First-principles data

## KMnPuTe$_3$ in P2$_1$/m
r2SCAN+rVV10 results
electron effective mass along [010]: 4.5 m_0

## CaMn$_2$AsN in Cmcm
DFT (r2SCAN) results
electron m* (∥ c): 0.63 m_0
m$_e$* along a: 0.85 m_0
electron effective mass along [010]: 8.3 m_0

## Sn$_6$TaOF$_{15}$ in Cc
DFT (r2SCAN) results
electron effective mass along [010]: 41 m_0

## potassium bismuth tungstate in C2/c
DFT (r2SCAN) results
electron effective mass along [010]: 1.3 m_0
m$_e$* along a: 1.8 m_0
out-of-plane (⊥ ab) electron effective mass m*: 2.0 m_0